First-principles data

At the transition-state theory on rev-vdW-DF2//r2SCAN+rVV10 level, the reaction [C2F3O2]* + Ru(tmm)(CO)3 → [C2F3O2]Ru(tmm)(CO)2* + CO (Ru(tmm)(CO)3 = tricarbonyl(trimethylenemethane)ruthenium) at a full inhibitor layer of CF3COOH (bound by CF3COOH + NH2* → C2O2F3* + NH3; 3.4 per nm²), less one molecule per cell, on amorphous Si$_3$N$_4$, surface groups: 4.3 NH$_2$/nm² + 4.3 NH/nm² (1.16 nm² slab cell, gas phase at 10 Pa) (remark: not checked against measurements; an unconfirmed saddle; its edge-sharing tetrahedra may be unusually reactive; one patch of a glass that a learned potential made; the separated products may be too high; the slab has a lower form; with estimated vibrations) shows a log10 of the net turnover frequency in s⁻¹ at 150 °C, neglecting competing reactions of -15.9, a log10 of the net turnover frequency in s⁻¹ at 250 °C, neglecting competing reactions of -12.9 and a log10 of the net turnover frequency in s⁻¹ at 350 °C, neglecting competing reactions of -10.8.
According to transition-state theory on HSE06-D3(BJ)//r2SCAN+rVV10, the reaction O-[C3H9Si]* + Ru(EtCp)(NC4H4) → O-Ru(NC4H4)* + [C3H9Si]EtCp (Ru(EtCp)(NC4H4) = (ethylcyclopentadienyl)(pyrrolyl)ruthenium) at a full inhibitor layer of (dimethylamino)trimethylsilane (bound by SiMe3(NMe2) + H* → SiC3H9* + C2H7N; 0.7 per nm²) on methyl-functionalized amorphous SiO$_2$ (model of SiOCH) with 2.8 Si-CH$_3$/nm² and 1.4 OH/nm² (1.45 nm² slab cell, gas phase at 10 Pa) (remark: not checked against measurements; a higher saddle may lie on the way; from a constrained structure, not a true saddle; one patch of a glass that a learned potential made; the slab may have a lower form; with estimated vibrations) has a log10 of the net turnover frequency in s⁻¹ at 150 °C, neglecting competing reactions of -51.4, a log10 of the net turnover frequency in s⁻¹ at 250 °C, neglecting competing reactions of -42.0 and a log10 of the net turnover frequency in s⁻¹ at 350 °C, neglecting competing reactions of -35.6.
According to transition-state theory on HSE06-D3(BJ)//r2SCAN+rVV10, the reaction O-H* + SiCl4 → O-SiCl3* + HCl on amorphous Al$_2$O$_3$ with 7.2 OH per 100 Å² of surface (1.11 nm² slab cell, gas phase at 10 Pa) (remark: r2SCAN+rVV10 missed its lab check on sticking probabilities; a higher saddle may lie on the way; includes a surface proton's move; one patch of a glass that a learned potential made; other bonds change too; the slab has a lower form) has a log10 of the net turnover frequency in s⁻¹ at 150 °C, neglecting competing reactions of 4.3, a log10 of the net turnover frequency in s⁻¹ at 250 °C, neglecting competing reactions of 4.2, a log10 of the net turnover frequency in s⁻¹ at 350 °C, neglecting competing reactions of 4.2 and a log10 of the net turnover frequency in s⁻¹ at 450 °C, neglecting competing reactions of 4.1.
At the transition-state theory on r2SCAN+rVV10 level, the reaction HfCp(NMe2)3 → C11H22HfN3* + H* (by C-H scission; HfCp(NMe2)3 = (cyclopentadienyl)tris(dimethylamido)hafnium) at a full inhibitor layer of ethanethiol (bound by EtSH → C2H5S* + ½ H2; 6.1 per nm²), less one molecule per cell, on clean (110) surface of tungsten (1.48 nm² slab cell, gas phase at 10 Pa) (remark: not checked against measurements; a product has no bond to the surface, and might desorb; assumes that the H is carried off; with estimated vibrations) shows a log10 of the net turnover frequency in s⁻¹ at 150 °C, neglecting competing reactions of -9.0, a log10 of the net turnover frequency in s⁻¹ at 250 °C, neglecting competing reactions of -8.7 and a log10 of the net turnover frequency in s⁻¹ at 350 °C, neglecting competing reactions of -8.4.
At the transition-state theory on optB88-vdW//r2SCAN+rVV10 level, the reaction Ru(EtCp)2 → C14H17Ru* + H* (by C-H scission; Ru(EtCp)2 = bis(ethylcyclopentadienyl)ruthenium) at a full inhibitor layer of acetylacetone (enol) (bound by Hacac → C5H7O2* + ½ H2; 3.3 per nm²) on clean (110) surface of molybdenum (1.54 nm² slab cell, gas phase at 10 Pa) (remark: not checked against measurements; assumes that the H is carried off; with estimated vibrations) shows a log10 of the net turnover frequency in s⁻¹ at 150 °C, neglecting competing reactions of -21.2, a log10 of the net turnover frequency in s⁻¹ at 250 °C, neglecting competing reactions of -17.4 and a log10 of the net turnover frequency in s⁻¹ at 350 °C, neglecting competing reactions of -14.8.
At the transition-state theory on r2SCAN+rVV10 level, the reaction Hf(NMe2)4 → Hf(NMe2)3* + NMe2* (Hf(NMe2)4 = tetrakis(dimethylamido)hafnium) at a full inhibitor layer of benzotriazole (bound by benzotriazole → C6H5N3*; 1.9 per nm²) on clean (0001) surface of ruthenium (1.57 nm² slab cell, gas phase at 10 Pa) (remark: not checked against measurements; an unconfirmed saddle; the product can fall back, so it assumes a further step that takes 1 s; with estimated vibrations) shows a log10 of the net turnover frequency in s⁻¹ at 150 °C, neglecting competing reactions of 0.0, a log10 of the net turnover frequency in s⁻¹ at 250 °C, neglecting competing reactions of -3.8 and a log10 of the net turnover frequency in s⁻¹ at 350 °C, neglecting competing reactions of -6.4.
At the transition-state theory on r2SCAN+rVV10 level, the reaction Ru(tmm)(CO)3 → Ru(tmm)(CO)2* + CO* (Ru(tmm)(CO)3 = tricarbonyl(trimethylenemethane)ruthenium) at a full inhibitor layer of 1-octanethiol (bound by OctSH → C8H17S* + ½ H2; 6.1 per nm²), less one molecule per cell, on clean (111) surface of copper (1.48 nm² slab cell, gas phase at 10 Pa) (remark: not checked against measurements; a higher saddle may lie on the way; an unconfirmed saddle; the inhibitors move aside, over an unknown barrier; the product can fall back, so it assumes a further step that takes 1 s; with estimated vibrations) shows a log10 of the net turnover frequency in s⁻¹ at 150 °C, neglecting competing reactions of -38.8, a log10 of the net turnover frequency in s⁻¹ at 250 °C, neglecting competing reactions of -33.9 and a log10 of the net turnover frequency in s⁻¹ at 350 °C, neglecting competing reactions of -30.5.
At the transition-state theory on HSE06-D3(BJ)//r2SCAN+rVV10 level, the reaction O-[C3H9Si]* + MoO2Cl2 → O-MoOCl2(O[C3H9Si])* at a full inhibitor layer of (dimethylamino)trimethylsilane (bound by SiMe3(NMe2) + H* → SiC3H9* + C2H7N; 2.5 per nm²) on amorphous HfO2 with 6.7 OH per nm² (1.19 nm² cell, gas at 10 Pa) (remark: not checked against measurements; an unconfirmed saddle; one patch of a glass that a learned potential made; the product can fall back, so it assumes a further step that takes 1 s; with estimated vibrations) shows a log10 of the net turnover frequency in s⁻¹ at 250 °C, neglecting competing reactions of -5.0, a log10 of the net turnover frequency in s⁻¹ at 400 °C, neglecting competing reactions of -5.9 and a log10 of the net turnover frequency in s⁻¹ at 550 °C, neglecting competing reactions of -7.3.